Simulation summary

compound & space group & system & theory & formation enthalpy [eV] \\
\hline
AgZn2InTe4 & I-42m & neutral Zn vacancy, Zn-rich & r2SCAN+rVV10 & 2.07 \\